Task: estimate the PET-OMat-S (machine-learned potential) result for Sc₂CH₂ in I4̄m2, tetragonal.
Answer: volume 17 Å³/atom

Q: What does r2SCAN give for In₅N₂As₃ in R3m, rhombohedral?
A: The volume is 23 Å³/atom.

Q: What does PBE give for Ta6Ni6C in Fd-3m?
A: The volume is 13 Å³/atom.

Task: estimate the revPBE result for Y₂MgTe₄ in P6̄m2, hexagonal.
Answer: volume 42 Å³/atom